Simulation summary

[CCSD(T)//ωB97X-D3(BJ)] the gas-phase dissociative ionization e⁻ + Nb(NtBu)(OH) → Nb(NtBu)⁺ + OH + 2 e⁻ (remark: not checked against measurements; a ground state's spin is unsure): thermochemical threshold Eth(0 K) = 11.36 eV
[CCSD(T)//ωB97X-D3(BJ)] the gas-phase dissociative ionization e⁻ + S(OH)(OtBu) → S(OH) + OtBu⁺ (rearranged) + 2 e⁻ (remark: not checked against measurements): thermochemical threshold Eth(0 K) = 8.79 eV
[ωB97M-V//ωB97X-D3(BJ)] the gas-phase ion-pair formation e⁻ + MnCp(CO)2(NH3) → MnCp(CO)(NH3)⁻ (as loosely held pieces) + CO⁺ + e⁻ (remark: not checked against measurements; the double hybrid and the other functionals disagree; spin-contaminated): thermochemical threshold Eth(0 K) = 15.35 eV
[CCSD(T)//ωB97X-D3(BJ)] electron-impact dissociative attachment of TiCl₄(OH₂) gas forming TiCl₃(OH₂) and Cl⁻ (remark: not checked against measurements; some of this molecule's thresholds have a large triples correction): thermochemical threshold Eth(0 K) = -0.19 eV
[r2SCAN-D4//ωB97X-D3(BJ)] gas-phase dissociative electron attachment e⁻ + Sc(NH2)(OiPr)2 → Sc(NH2)(OiPr)⁻ + OiPr (remark: not checked against measurements): thermochemical threshold Eth(0 K) = 4.40 eV
[PBE0-D3(BJ)//ωB97X-D3(BJ)] gas-phase ion-pair formation e⁻ + GaCp3 → GaCp2⁺ + Cp⁻ + e⁻ (remark: not checked against measurements): thermochemical threshold Eth(0 K) = 6.51 eV
[r2SCAN-D4//ωB97X-D3(BJ)] the gas-phase dissociative electron attachment e⁻ + Ta(CH2SiMe3)Cl4 → TaCl4 + CH2SiMe3⁻ (remark: not checked against measurements): thermochemical threshold Eth(0 K) = 1.81 eV
[CCSD(T)//ωB97X-D3(BJ)] the gas-phase dissociative ionization e⁻ + BMe2(OtBu) → BMe(OtBu)⁺ + CH3 + 2 e⁻ (remark: not checked against measurements): thermochemical threshold Eth(0 K) = 9.52 eV
[r2SCAN-D4//ωB97X-D3(BJ)] gas-phase dissociative ionization e⁻ + Co(NH2)(cod) → Co(cod) + NH2⁺ + 2 e⁻, cod: 1,5-cyclooctadiene (remark: not checked against measurements): thermochemical threshold Eth(0 K) = 14.13 eV
[CCSD(T)//ωB97X-D3(BJ)] gas-phase dissociative ionization e⁻ + SnMe3(NSi2H6) → SnMe3 + NSi2H6⁺ (rearranged) + 2 e⁻ (remark: not checked against measurements): thermochemical threshold Eth(0 K) = 9.66 eV
[CCSD(T)//ωB97X-D3(BJ)] the gas-phase dissociative ionization e⁻ + MoCl5(OH) → MoCl4(OH)⁺ + Cl + 2 e⁻ (remark: not checked against measurements; some of this molecule's thresholds have a large triples correction): thermochemical threshold Eth(0 K) = 10.25 eV
[B2GP-PLYP-D3(BJ)//ωB97X-D3(BJ)] the gas-phase ion-pair formation e⁻ + NbF5(PMe3) → NbF4(PMe3)⁺ + F⁻ + e⁻ (remark: not checked against measurements): thermochemical threshold Eth(0 K) = 8.63 eV